DFT results

compound, case, theory, remark, (+1/-1) level's depth below the conduction band minimum [eV]
Cl dopant at the O site of amorphous In-Ga-O with cation ratio In:Ga = 3:1, "on O site, pre-defect bond distances 1.97 Å to Ga and 2.12/2.19/2.32 Å to In", DFT (r2SCAN), a learned potential made the glass; not checked against measurements; one site in one model; in a larger cell the conduction band may take its electrons; includes a lasting rearrangement of the glass, -0.94